First-principles data

With r2SCAN on r2SCAN+rVV10 geometries, we obtain for an unsupported 6-cation-layer ZrO2 (100) slab cleaved from the monoclinic P21/c phase (2-by-1 cell, both faces clean) (remark: not checked against measurements) a surface energy σ (mean of both faces) of 1.73 J m⁻², an E − E(bulk monoclinic P21/c) of 498.7 meV per cation and a size of the vacuum-level shift from one face to the other of 0.00 eV.